- Y4MoAl3 (I4/mmm, no. 139), on the lattice of Sc4MoAl3: DFT-LDA electronic DOS in a window of about ±0.2 eV centered on the Fermi energy 0.690 states/eV per atom
- TaTiVN3 (P-6, no. 174): r2SCAN+SOC electronic DOS in a window of about ±0.2 eV centered on the Fermi energy 0.241 states/eV per atom
- Sc4InC2S (P-6m2, no. 187): GGA-PBEsol electronic DOS in a window of about ±0.2 eV centered on the Fermi energy 0.352 states/eV per atom, modulus of rigidity (Hill average) 69.62 GPa, VRH-averaged elastic modulus E 170.8 GPa, stiffness matrix element C11 218.1 GPa, stiffness matrix element C12 62.48 GPa, stiffness matrix element C13 42.55 GPa
- AlB3As4 (R3m), at 20 GPa: r²SCAN electronic DOS in a window of about ±0.2 eV centered on the Fermi energy 0.101 states/eV per atom
- L12 FeCu3: EV93 (remark: not the ground state) electronic DOS in a window of about ±0.2 eV centered on the Fermi energy 1.365 states/eV per atom, mean Fermi velocity ⟨v_F⟩ 1.823 10⁵ m/s, spin polarisation in the vicinity of the Fermi level -82.65 %, largest atomic spin magnetic moment 2.691 μ_B
- Ta4Nb3 (P6/mmm, no. 191), -1.2% biaxial strain in the (0001) plane: r2SCAN-L electronic DOS in a window of about ±0.2 eV centered on the Fermi energy 0.898 states/eV per atom, average in-plane stress (tensile positive) -3.703 GPa
- YTaN2 (P6_3/mmc, no. 194): WC electronic DOS in a window of about ±0.2 eV centered on the Fermi energy 0.036 states/eV per atom
- Mg2ScSn (P4/mmm, no. 123), -1.2% biaxial strain in the (001) plane: GGA-PBEsol electronic DOS in a window of about ±0.2 eV centered on the Fermi energy 0.367 states/eV per atom, mean Fermi velocity ⟨v_F⟩ 6.485 10⁵ m/s, elastic strain energy 2.876 meV/atom, average in-plane stress (tensile positive) -1.870 GPa